DFT results

amorphous InGaZnO4, Zn atom (bonded to 5 O; 3.85 Å from the defect) at an O vacancy (charge 0; the missing O was bonded to 3 In and 1 Ga; nearest metals Ga at 1.4 Å, In at 1.9 Å, In at 2.2 Å, In at 2.6 Å and Ga at 3.4 Å) by LAK on r2SCAN geometries (remark: such values missed their lab check; a learned potential made the glass) → C_Q(⁶⁷Zn) -7.0 MHz